Simulation summary

HF<sub>2</sub>⁻-induced splitting of the Si–N bond of the water-solvated silicon nitride cluster Si(NH<sub>2</sub>)<sub>2</sub>F-NH<sub>2</sub>, 3 additional explicit H₂O, etchant at 1 mol L⁻¹, associative reaction path by r²SCAN-D4/SMD//B3LYP-D4 (remark: this method missed its lab check; the change with temperature is unreliable; ωB97M-V's Si-N barriers are far below those from measured etch rates) => log10 of the Eyring rate per bond in s⁻¹ (80 °C, 1 mol/L of etchant) 6.8
aqueous Si–Si bond cleavage in Si(SiH<sub>3</sub>)(OH)<sub>2</sub>-SiH<sub>3</sub> (a cluster model of silicon) by H2O with the assistance of H<sub>3</sub>PO<sub>4</sub>, microsolvated by 3 additional H2O, c(etchant) = 1 mol/L, direct path without an adduct by r²SCAN-D4/SMD//B3LYP-D4 (remark: this method missed its lab check; the change with temperature is unreliable) => log10 of the Eyring rate per bond in s⁻¹ (80 °C, 1 mol/L of etchant) -1.7, log10 of the Eyring rate per bond in s⁻¹ (160 °C, 1 mol/L of etchant) -0.9